Computed values

We ran ωB97X-D3(BJ) on the pre-reaction complex of the gas-phase ligand exchange Ti(CH3)Cl3 + BH3 → TiH(CH3)Cl2 + BH2Cl (in the singlet electronic state) and found that its C-B Mayer bond order (additional bond between the two reactants) is 0.94 and its total Hirshfeld charge on the first reactant's atoms is 0.10 e. When the pre-reaction complex of the gas-phase ligand exchange Ta(CH3)3Cl2 + BH3 → TaH(CH3)3Cl + BH2Cl (in the singlet electronic state) is calculated with ωB97X-D3(BJ), the C-B Mayer bond order (additional bond between the two reactants) is 0.99 and the total Hirshfeld charge on the first reactant's atoms is 0.10 e.